Simulation summary

| compound | symmetry | system | functional | remark | result |
|---|---|---|---|---|---|
| a free-standing (101) film of 4 cation layers cut from anatase (I41/amd) TiO2 | - | 2×1 cell, with 2 × (O replaced by 2 F) on each face per 39 Å² cell | r2SCAN+rVV10 | not checked against measurements | surface energy per unit area (mean of both faces, relative to the crystal and free HF and H2O at 0 K) -0.47 J/m²; substitution energy per O replaced with 2 F, relative to the clean slab, with HF as reactant and H<sub>2</sub>O as by-product (negative if exothermic) -1.582 eV; absolute electrostatic potential energy difference between the vacuum regions on either side of the slab 0.00 eV; ΔIP vs. bare film (bulk VBM reference, mean of both surfaces) 1.80 eV |
| Cu (copper) | Fm-3m | manganese as a solute on the (111) face, unreconstructed vicinal (557), A-type steps, 12.4 Å terraces, Mn substituting for a surface-layer Cu atom at the step foot, one per 7.6 Å of step length | DFT (PBEsol) | - | z − z(unrelaxed step edge) -1.93 Å; lateral offset from the unrelaxed step edge toward the lower terrace 1.52 Å; d<sub>min</sub>(Mn-Cu) 2.53 Å |
| amorphous 3:1:2 indium-gallium-zinc oxide | - | Ga atom (bonded to 4 O at 1.79 to 1.95 Å), pristine, quenched model 4 | DFT (r2SCAN) | such values missed their lab check; a learned potential made the glass | NQCC C_Q for Ga-71 24.2 MHz; EFG tensor asymmetry 0.59 |
| monoclinic hafnia | P2<sub>1</sub>/c | tellurium substitutional on oxygen (TeO), O site with Hf coordination number 4 and average bond distance 2.20 Å, supercell moment 1 μB for charge +3, 0 μB for charge +2, metastable atomic arrangement for charge +2 | DD-r2SCAN + one-dimensional multiphonon theory with HSE06 coupling | it has rearranged away from the named sites; one charge is never the lowest (negative U); from an extrapolated curve; other routes probably dominate; such values missed their lab check badly, and real capture can be far faster | electron capture cross section by direct multiphonon emission at 300 K for the defect in charge state +3 1.5e-24 cm² |